[DFT-r2SCAN] ZnYSn2 in I4/mmm: formation energy per atom = -0.4 eV/atom
[DFT-HSE06] AgCu₂AsTe₄ in I4̄2m, -1.6% biaxial strain in the (001) plane: mean atomic volume = 28 Å³/atom
[DFT-PBEsol] Cd2YSi2 in I4/mmm: formation energy per atom = -0.2 eV/atom
[MACE-MPA-0 (machine-learned potential)] Sr₂HfAlO₆ in Fm3̄m: Voigt–Reuss–Hill shear modulus = 69.52 GPa, VRH Young's modulus = 180.5 GPa, elastic stiffness coefficient c11 = 254.9 GPa, elastic stiffness coefficient c12 = 96.16 GPa, elastic stiffness coefficient c44 = 63.63 GPa, Poisson's ratio (Hill) = 0.298